With r²SCAN+rVV10, we obtain for the (010) surface of Pb2(BF4)F3 (Cm) a semilocal ionization energy of 8.32 eV and an electron affinity at the semilocal level of 2.52 eV. Calculations on the (001) surface of YBi2MnO8 (C2/m) with DFT-r2SCAN yield a semilocal ionization energy of 7.67 eV and an electron affinity at the semilocal level of 6.86 eV. With r²SCAN+rVV10, we obtain for the WMoO6 (001) surface (P-1) a semilocal ionization energy of 8.27 eV and an electron affinity at the semilocal level of 6.04 eV. Calculations on the Al3AsTe3 (001) surface (Cm) with r²SCAN+rVV10 yield a semilocal ionization energy of 5.04 eV and an electron affinity at the semilocal level of 4.21 eV. With r²SCAN+rVV10, we obtain for the YOF (0001) surface (R-3m) a semilocal ionization energy of 6.90 eV and an electron affinity at the semilocal level of 1.56 eV. Calculations on the (001) surface of ZnInAlSe4 (I-4) with r²SCAN+rVV10 yield a semilocal ionization energy of 5.92 eV and an electron affinity at the semilocal level of 4.05 eV. With r²SCAN+rVV10, we obtain for the YSeF (001) surface (Pmmn) a semilocal ionization energy of 5.11 eV and an electron affinity at the semilocal level of 2.74 eV.